DFT results

the Co$_{2}$NiCu$_{2}$(110) surface [#107] (3.5 Å thin film) was studied in HISS, where its calculated E$_{gap}$ equals 0.00 eV.